compound & system & method & remark & binding energy (positive if bound) relative to 2 free F atoms (charge 0 before and after) [eV] \\
\hline
V_O with 2 added F near the a-SiO2/a-InGaZnO4 interface & in the amorphous InGaZnO4, 6.4 Å away from interface 1 & HSE06 & one site in one model; not checked against measurements & 9.28 \\